Q: What does PBEsol give for an asymmetric 35.4° Σ27 (1 -4 1)/(-11 -4 5) CSL boundary containing Al in place of Ni in CsCl-type NiAl (lowest arrangement found, 7.66 antisite atoms per nm²) (remark: not checked against measurements; may depend on the cell's size)?
A: The mean E_seg per antisite atom (vs. substitutional site in bulk NiAl, negative = bound) is -1.18 eV.